DFT results

Crystal	Space group	Theory	Result
Ba7Sc7F34	C2/m, no. 12	r²SCAN	electron m* (∥ b) 24 m0
Ir2ZnSi	Fm-3m, no. 225	r²SCAN	DOS at EF 0.31 per eV per atom
ZnGa7Al4	P-1, no. 2	r²SCAN	DOS at EF 0.36 per eV per atom
Sr3Th3UN8	R-3m, no. 166	r²SCAN	Th 6d electron count per atom (filled states) 1.8; occupied Th 6d band center relative to the valence band maximum -2.14 eV; Th 5f electron count per atom (filled states) 0.7; occupied Th 5f band center relative to the valence band maximum -1.30 eV; U 6d electron count per atom (filled states) 2.0; occupied U 6d band center relative to the valence band maximum -2.48 eV
Mg3Rh2Au	Cmmm	r²SCAN	intensity reflection coefficient at 450 nm 53 %; intensity reflection coefficient at 550 nm 60 %; intensity reflection coefficient at 633 nm 62 %; intensity reflection coefficient at 650 nm 63 %
Sc4CoRhCu2	R-3m, no. 166	r²SCAN	incompressibility 106 GPa
RuHCl6	C2/m, no. 12	r²SCAN+rVV10	electron effective mass 6.40 m0
Zr2TaPd	P4/mmm, no. 123	r²SCAN	ΔEf -0.31 eV atom⁻¹